Within vdW-DF-cx, a neutral Al-on-Mn antisite in MnPdAl2 (P4/mmm) (32-atom cell, from the pure elements) (remark: doubtful: it includes the strain energy of another functional's geometry) is found to have an energy of formation of 0.45 eV.
Within DFT-PBEsol, a neutral F vacancy (VF) (site 2 of 3) in FrAgF5 (C2/m) (relative to the pure elements, supercell of 28 atoms) is found to have an energy of formation of 1.39 eV.
Within DFT-PBEsol, a neutral Cu interstitial in HgZn7S4Te4 (P3m1) (48-atom cell, from the pure elements) is found to have an energy of formation of 1.04 eV.
A neutral Sb vacancy (VSb) in ordered InAs0.6Sb0.4 (C2/m) (relative to the pure elements, supercell of 30 atoms) was studied in r2SCAN+D4, where its energy of formation equals 0.12 eV.